Calculated properties

crystal & space group & system & functional & strain energy [meV atom⁻¹] & average in-plane stress (tensile positive) [GPa] \\
\hline
Sc2PbTiO6 & R3 & +2.4% biaxial strain in the (0001) plane & PBEsol & 13.47 & 7.241 \\
CrB4 & Immm, #71 & +1.6% equibiaxial strain in (001), other strain components zero & PET-OMAD-S (machine-learned potential) & 6.745 & 8.960 \\
Ca4TeSeF4 & Cmmm, #65 & (001) plane strained biaxially by +1% & PET-OMAD-S (machine-learned potential) & 1.034 & 0.832 \\
MgCN2 & R-3m, #166 & (0001) plane strained biaxially by +2% & WC & 4.124 & 3.188 \\